Calculated properties

When Ag₄P₂S₇ (C2/c, #15) is calculated with HSE06, the energy of formation is -0.27 eV per atom. When MgGaAl (Pnma, #62) (wavelength: 633, thickness: 10) is calculated with PBE, for the best-conducting or the mean polarisation, the energy of the lowest plasmon for the best-conducting or the mean polarisation is 13.37 eV. When CaCd₂ (Imma, #74) is calculated with r2SCAN, from the optical spectrum, the plasma energy of the free electrons is 4.82 eV. When TiNF (Pmmn, #59) is calculated with r2SCAN, of the electrons alone, at long wavelengths, the birefringence is 1.563 and the refractive index is 2.781. When Ba2AcAu3Si3 (Amm2) is calculated with r2SCAN+rVV10, the net moment is 0.00 μB per atom. When HfTiN₂ (P6₃/mmc, #194) is calculated with r²SCAN, the net moment is 0.00 μB per atom. We ran r²SCAN on CaHgIn₂ (Cmcm, #63) and found that its density is 7.50 g/cm³, its energy above competing phases is 28 meV/atom, its cohesive energy is 2.26 eV/atom and its states at Fermi level is 0.40 per eV per atom. When AsTeI (C2/m) is calculated with r2SCAN+rVV10, the net moment is 0.00 μB per atom. We ran HSE06 on Pb2ScSbO6 (R3) and found that its volume is 19.1 Å³ per atom. When hP6-WB₂ is calculated with r²SCAN, the density is 11.91 g/cm³, the energy above competing phases is -37 meV/atom and the states at Fermi level is 0.10 per eV per atom. Measurements on WB2 (hexagonal) find a density of 12.75 g/cm³. When CsCuBr2 (I-4m2) is calculated with r2SCAN+rVV10, the static permittivity is 6.7. When CoMoN2 (R3m) is calculated with r²SCAN, the calculated band gap is 0.32 eV. We ran optB86b-vdW on BiMg2GaTe2 (P63/mmc) and found that its density is 4.97 g/cm³ and its states at Fermi level is 0.37 per eV per atom. We ran PBEsol on ZrCuSiAs (P4/nmm) and found that its resistivity at 300 K is 18.0 μΩ cm. When Ti₄CNF₄ (P2/m, #10) is calculated with PBEsol, the energy of formation is -2.43 eV per atom. We ran r²SCAN on Li₂AuIn₂ (I4₁/amd, #141) and found that its phonon-limited resistivity at 300 K along the best direction is 14.04 μΩ cm.